[ωB97X-D3(BJ)] complex of Sb(N(CH3)2)2(HCOO) with HN(CH3)2 formed in the gas-phase protolysis of Sb(N(CH3)2)3 by HCOOH, singlet state: H–N distance (bond formed in the reaction) = 1.01 Å, MBO of the H–N bond that forms in the reaction = 0.96
[ωB97X-D3(BJ)] transition state of the gas-phase protolysis Ti(N(CH3)2)2Cl2 + N2H4 → Ti(N(CH3)2)(NH2NH)Cl2 + HN(CH3)2, singlet PES: forming H–N bond length = 1.40 Å, BO_Mayer(H–N) of the forming bond = 0.35